DFT results

| Crystal | Symmetry | Functional | Result |
|---|---|---|---|
| Sr₃TiVO₇ | I4mm, no. 107 | r2SCAN | average spin moment per V atom including induced moments 0.87 Bohr magnetons |
| FeClF₆ | P2₁, no. 4 | r2SCAN+U+rVV10 | average spin moment per Fe atom including induced moments 5 Bohr magnetons |
| Bi2FeGaO6 | P21/c | r2SCAN+U | average spin moment per Fe atom including induced moments 5 Bohr magnetons |
| Ti₂AuAl | P4/mmm, no. 123 | r2SCAN | average spin moment per Ti atom including induced moments 0.92 Bohr magnetons |
| K₃OsO₄(OH)₂ | P2₁/m, no. 11 | r2SCAN | average spin moment per Os atom including induced moments 1 Bohr magnetons |
| YFeSbO₆ | P312, no. 149 | r2SCAN+U | average spin moment per Fe atom including induced moments 4 Bohr magnetons |
| SrCuCr₂O₈ | P-1, no. 2 | r2SCAN+U | average spin moment per Cu atom including induced moments 1 Bohr magnetons |
| NiRhTaO6 | P42nm | r2SCAN | average spin moment per Ni atom including induced moments 1.76 Bohr magnetons; average spin moment per Rh atom including induced moments 1.5 Bohr magnetons |
| C2H14F4N2O2V | P-1 | r2SCAN+U+rVV10 | average spin moment per V atom including induced moments 1 Bohr magnetons |
| NaAg₂SnF₈ | P2/m, no. 10 | r2SCAN+rVV10 | average spin moment per Ag atom including induced moments 0.50 Bohr magnetons |
| LaFeIrO₆ | P312, no. 149 | r2SCAN | average spin moment per Fe atom including induced moments 4.6 Bohr magnetons; average spin moment per Ir atom including induced moments 2.55 Bohr magnetons |
| MoO(PO₄) | P4/n, no. 85 | r2SCAN+U+rVV10 | average spin moment per Mo atom including induced moments 1 Bohr magnetons |
| BiNiCrO₅ | P-1, no. 2 | r2SCAN | average spin moment per Ni atom including induced moments 1.87 Bohr magnetons; average spin moment per Cr atom including induced moments 0.87 Bohr magnetons |
| Na2Ni(SeO4)2 | P-1 | r2SCAN+U | average spin moment per Ni atom including induced moments 2 Bohr magnetons |
| NaLiMnSe₂ | P3m1, no. 156 | r2SCAN | average spin moment per Mn atom including induced moments 4.9 Bohr magnetons |
| BaVWO₆ | C2, no. 5 | r2SCAN+U | average spin moment per V atom including induced moments 1 Bohr magnetons |